{"compound": "LaIrGa3", "space_group": "No. 107", "method": "PBEsol", "remark": "without LO-TO splitting", "highest zone-center phonon frequency [cm⁻¹]": 234}
{"compound": "TiNb5W2Al4", "space_group": "No. 107", "system": "+2.4% [110]/[001] shear strain", "method": "r2SCAN", "remark": "without LO-TO splitting", "highest zone-center phonon frequency [cm⁻¹]": 337}